Task: estimate the HSE06@PBE result for a 2D sheet of tellurium(I) iodide (biaxial in-plane strain ε = +0.75%).
Answer: EA 4.34 eV

Q: What does r²SCAN give for CrB-type calcium monosilicide (-3% uniaxial strain parallel to [010])?
A: The calculated band-gap energy is 0.00 eV.

Task: estimate the GGA-PBE result for a 2D sheet of PtS3SeSn (uniaxially strained by +6% along a shortest lattice vector).
Answer: lattice constant a 3.905 Å, b-axis length 6.291 Å, avg. NN distance r_NN 2.464 Å, out-of-plane distance between the outermost atoms 2.738 Å, shortest Se–neighbor distance in the first coordination shell 2.545 Å and maximum distance from Se to its first-shell neighbors 2.703 Å

Task: estimate the Stillinger-Weber (force field) result for Cd2S3SeZn2 in #156 (under biaxial strain of +1.5% in the (0001) plane).
Answer: volume 23.1 Å³/atom